Simulation summary

monoclinic In5GaP4Sb2 (#8); PBEsol; calculated HOMO-LUMO gap 0.000 eV